Hg2SnSiP4 in Ama2, No. 40; SG4; calculated bandgap 0.0 eV
TiNiGe, slab cut parallel to the (110) plane, ~8 Å thick, indexed on the ordered crystal's axes; DFT-PBEsol; a-axis length 3.954 angstrom; cell parameter along the b axis 5.592 angstrom; mean nearest-neighbor separation 2.356 angstrom; thickness between the outermost atoms 5.879 angstrom
TiMoCN in P-3m1, No. 164, neutral Ti on the Mo site (Ti_Mo), 32 atoms per supercell, pure elements as reference; OFR2 (remark: doubtful: it includes the strain energy of another functional's geometry); ΔEf -1.1 eV
CaV2O5 in P21/m, No. 11; GW (G0W0 from HSE06); calculated highest occupied to lowest unoccupied eigenvalue gap 3.995 eV
AgInGeO4 in I-4, No. 82, (100) surface plane, 5.4 Å thin film; DFT (LDA); ionization energy 6.9 eV
Tl3SeF in P21/m, No. 11, (010) surface plane, 6.3 Å thin film; BEEF-vdW (remark: doubtful: it includes the strain energy of another functional's geometry); surface formation energy 0.2 J/m^2
Ti2GaC in R3m, No. 160, (11-20) surface plane, 6.1 Å thin film; hybrid DFT (HSE06); work function Φ 2.9 eV
V12Al3Sn in Fm-3, No. 202; SevenNet-l3i5 (machine-learned potential); formation enthalpy -0.1 eV atom⁻¹
Mn2FePdNi2 in P4mm, No. 99; DFT-PBEsol; volume per atom 12 Å3/atom
Cd3Se2Te in Fdd2, No. 43, P substituting for Se (P_Se) (site 2 of 3), substituted fraction x = 1/8; DFT (r2SCAN); a-axis length 8.849 angstrom; cell parameter along the b axis 26.68 angstrom; lattice parameter c 12.39 angstrom; average bond length at the dopant site (4 nearest neighbors) 2.509 angstrom; relative change in mean atomic volume -1.188 %
MgScIr2Ga2, slab cut parallel to the (11-20) plane, around 9 angstroms thick, outermost gallium swapped out for germanium; DFT-PBEsol; mean nearest-neighbor separation 2.585 angstrom; thickness between the outermost atoms 7.037 angstrom; minimum distance d_min from a substitution site to any atom in the rest of the slab 2.483 angstrom
MoRhPt in I4mm, No. 107, (110) surface plane, 3.9 Å thin film; DFT-PBEsol; work function Φ 5.0 eV
Ti2CoNiSi2 in Pmc21, No. 26, neutral Ni vacancy (V_Ni), 24 atoms per supercell, pure elements as reference; PET-OMat-S (machine-learned potential); ΔEf 2.3 eV
CsBr2 in I4/mmm, No. 139, (110) surface plane, 3.4 Å thin film; MS1; EA 2.8 eV
TiRuCoGe in F-43m, No. 216; DFT (r2SCAN); magnetization M 0.3 Bohr magnetons per atom
Cs4FeO3 in P-1, No. 2, Ga substituting for Fe (Ga_Fe), substituted fraction x = 1/4; RS-DDH (remark: doubtful: the moment doesn't fit the electron count, so bands are partly filled on this k-mesh); calculated width of the largest electronic gap close to EF 1.312 eV; calculated highest occupied to lowest unoccupied eigenvalue gap 0.000 eV; net spin magnetization integrated over the cell 12 Bohr magnetons; maximum spin magnetic moment on a single atom 3.564 Bohr magnetons